How well do first-principles methods describe Mg6Cu16Si7-type Zr6Ni16Ge7?

Lattice constant a. In the lab it is 11.689 Å (Mg6Cu16Si7 type). Calculations give 11.65 Å with PBE.